| formula | symmetry | case | theory | remark | formation energy [eV/atom] |
|---|---|---|---|---|---|
| monoclinic GeSbS | C2/m | - | r2SCAN | doubtful: it includes the strain energy of another functional's geometry | -0.13 |
| monoclinic V₅Al | C2/m | - | PET-OMat-S (machine-learned potential) | - | -0.09 |
| monoclinic AlGaNb₂O₈ | Cm | - | LDA | doubtful: it includes the strain energy of another functional's geometry | -3.00 |
| NbCo3Al2 | P4/mmm | - | r2SCAN-L | doubtful: it includes the strain energy of another functional's geometry | -0.43 |
| rhombohedral TiSnPtS₆ | R3 | - | LDA | - | -0.84 |
| rhombohedral Cs₅AuAsP | R3̄m | 0% unlike-species pairs, R3̄m ordering | LDA | doubtful: it includes the strain energy of another functional's geometry | -0.51 |
| monoclinic PbAg₂IrF₈ | P2/m | - | LDA | doubtful: it includes the strain energy of another functional's geometry | -1.81 |
| orthorhombic InPbI₃ | Cmcm | - | LDA | doubtful: it includes the strain energy of another functional's geometry | -0.79 |
| rhombohedral Hf₃Fe₄In | R3̄m | - | PBEsol | - | -0.26 |
| In2GaAlO4 | I-4 | - | HSE06 | - | -1.72 |
| Sr4PdCuZn2 | P-6 | - | PET-OMat-S (machine-learned potential) | - | -0.32 |
| trigonal Mo₃VS₂Se₆ | P3m1 | - | r2SCAN+rVV10 | doubtful: it includes the strain energy of another functional's geometry | -0.64 |
| rhombohedral MoPt₂Al₄ | R3̄m | - | r2SCAN | - | -0.77 |
| monoclinic Au₃In₃S₃Te₂Se | Cm | - | r2SCAN | doubtful: this method may have relaxed the cell to another structure than the given one | -0.30 |
| hexagonal Y₃Au₂Pd₃ | P6̄2m | - | PET-OMat-S (machine-learned potential) | - | -0.89 |
| tetragonal Pd₅PbP | P4/mmm | - | r2SCAN | - | -0.44 |
| stannite copper cadmium germanium selenide | I4̄2m | - | rSCAN | doubtful: it includes the strain energy of another functional's geometry | -0.42 |
| Lu2C3N6 | C2/m | - | AM05 | doubtful: it includes the strain energy of another functional's geometry | -0.84 |
| Sr2Cu2CoO2S2 | I4/mmm | - | r2SCAN | doubtful: it includes the strain energy of another functional's geometry | -1.54 |
| orthorhombic Ge₅Si₄C | Imm2 | - | r2SCAN | - | 0.21 |
| hexagonal RbKNaP | P6₃mc | - | PET-MAD-S 1.6 (machine-learned potential) | - | -0.38 |
| Fe3GaN | Cmcm | - | r2SCAN | doubtful | -0.02 |
| InGa6P3Sb4 | R3m | - | PBEsol | - | -0.12 |
| rhombohedral BaHfP₂ | R3̄m | - | RPA@r2SCAN | - | -1.24 |
| tetragonal NaAlSiS₄ | I4̄ | - | LDA | doubtful: it includes the strain energy of another functional's geometry | -1.05 |
| tetragonal V₃Rh₂Pt | P4/mmm | - | AM05 | - | -0.44 |
| tetragonal Zr₂Ti₂IrCu | P4/mmm | - | HSE06 | - | -0.45 |
| Sr2Ag2SeTeF2 | Cmm2 | - | HSE06 | - | -2.13 |
| triclinic CaLaMg₄Cu₄ | P1̄ | - | PET-OMat-S (machine-learned potential) | - | -0.13 |
| Hf2ZrSe5Te | P3m1 | - | LDA | doubtful: it includes the strain energy of another functional's geometry | -1.27 |
| monoclinic C₁₀H₆In₂F₄N₄ | C2/m | - | LDA | doubtful: it includes the strain energy of another functional's geometry | -0.31 |
| tetragonal MgMnSi | P4/nmm | - | HSE06 | doubtful: it includes the strain energy of another functional's geometry | 0.01 |